{"compound": "Ta₂AsP", "space_group": "No. 44", "system": "-2.25% biaxial strain in the (001) plane, other dimensions held", "method": "LDA", "remark": "doubtful", "DOS within ~0.2 eV of EF [states/eV per atom]": 0.134}